At the PBEsol ΔSCF on HSE06 geometries level, an N atom (bonded to 2 Al at 1.76 to 1.83 Å and 1 Ga at 1.89 Å; 2.8 Å from the defect's centre; 1.2 Å into the Al0.25Ga0.75N from the interface at the N face (000-1) of Al0.25Ga0.75N) at an N vacancy (charge +3; 3.3 Å into the Al0.25Ga0.75N from the interface at the N face (000-1) of Al0.25Ga0.75N) in a stack of polar-oriented Al0.25Ga0.75N with Si3N4 overlayers (remark: atoms' shifts narrowly missed their lab check; one small model of the interface) shows a final-state (screening) part of the N 1s shift (relative to the mean line inside the Al0.25Ga0.75N without the defect) of -0.10 eV.